Simulation summary

## Σ5 (310)[001] symmetric tilt GB in CsCl-type NiAl with Mo on Ni sites, solute coverage of 1.29 nm⁻²
r2SCAN meta-GGA results
remark: not checked against measurements
lowest segregation energy relative to the same kind of site in bulk NiAl (negative if bound): -1.14 eV

## β-PbF2(111), reaction Pb(NMe2)2* → Pb vacancy + Pb(NMe2)2(g) at a top Pb atom (originally bonded to 7 F), 1.35 nm² cell
rev-vdW-DF2//r2SCAN+rVV10 results
remark: not checked against measurements; may include a rearrangement of the surface; the vacancy's form may be peculiar to r2SCAN+rVV10
desorption energy of the volatile etch product: 1.81 eV

## tetragonal strontium titanium oxide, Rh on the Ti site, charge 0, spin 1/2, about C1 symmetry, nucleus: O with 1 Ti at 1.95 Å, 1 Rh at 1.96 Å and 3 Sr at 2.68 to 2.76 Å, 1.96 Å from the atom with the most spin, mean of 2 alike
r2SCAN on HSE06 geometries results
remark: some of the distortion may be the host's own
¹⁷O C<sub>Q</sub>: -4.66 MHz
Voronoi atomic spin population ρ: 0.070 electrons

## HF<sub>2</sub>⁻-mediated aqueous cleavage, with NH<sub>4</sub>⁺, of the Si-Si bond of SiF<sub>2</sub>-Si on a cage edge, in a ten-atom silicon cluster model capped with H mimicking a (100) face, 3 extra explicit H2O, [preassociated etchant] = 1 M, associative alternative to the lowest-energy path found
ωB97M-V/SMD//B3LYP-D4 results
remark: this method missed its lab check; rough, as a constrained structure stands in for a saddle
overall free-energy barrier ΔG‡ (25 °C, largest climb from the reactants or any earlier minimum): 47.6 kJ mol⁻¹

## clean monoclinic HfO<sub>2</sub>(-111) surface, band of the Hf-O stretch of O bonded to three Hf and Mo (mixed with the Mo-O stretch of O bonded to three Hf and Mo; one mode per cell) at the reacting site after the step MoCl5 → MoCl4* + Cl*, 1.3 nm² per periodic cell
rev-vdW-DF2 results
remark: such values missed their lab check in r2SCAN+rVV10; the product may have lower forms; less sure, as it couples to atoms that were held
vibrational frequency in the harmonic approximation: 503 cm^-1

## gaseous WCl4(OiPr)2, name: tetrachlorodiisopropoxotungsten
ωB97M-V without VV10//ωB97X-D3(BJ) results
μ: 1.44 D

## a-In–Ga–Zn–O with cation ratio In:Ga:Zn = 1:3:6, O atom (of those within 4 Å) whose 1s level changes most at an O vacancy (charge +2)
LAK with a full core hole on r2SCAN geometries results
remark: such values missed their lab check; a learned potential made the glass; some sites aren't minima in HSE06; most sites include a lasting rearrangement of the glass
mean shift of the O K-edge absorption onset for the 3 sites coordinated by 1 Ga and 2 Zn, relative to the same atom in the defect-free structure: -0.51 eV
mean shift of the O K-edge absorption onset for the 6 sites coordinated by 1 Ga and 3 Zn, relative to the same atom in the defect-free structure: 0.05 eV
ΔE<sub>onset</sub>(O K-edge), defect minus pristine at the same atom, mean of 4 sites bonded to 1 In, 1 Ga and 1 Zn: -0.46 eV
ΔE<sub>onset</sub>(O K-edge), defect minus pristine at the same atom, mean of 7 sites bonded to 1 In, 1 Ga and 2 Zn: -0.03 eV
mean shift of the O K-edge absorption onset for the 3 sites coordinated by 1 In and 3 Zn, relative to the same atom in the defect-free structure: -0.08 eV
shift of the O K-edge absorption onset relative to the same atom without the defect, mean over the 3 sites bonded to 4 Zn: 0.02 eV

## reaction Ru(dmpd)2* → Ru(dmpd)* + dmpd* on Ru(0001), dmpd: 2,4-dimethylpentadienyl
rev-vdW-DF2 results
remark: this method puts whole depositions too far uphill
reaction energy at infinite separation of the adsorbed species: -3.02 eV